DFT results

Fr2Nd2MgCdPo6 [Amm2] was studied in r²SCAN+rVV10 (remark: 4f levels left out), where its calculated E_gap equals 1.52 eV.